Task: estimate the r²SCAN+D3(BJ) result for RbLiSnCl6 (#149).
Answer: electron effective mass 1.08 mₑ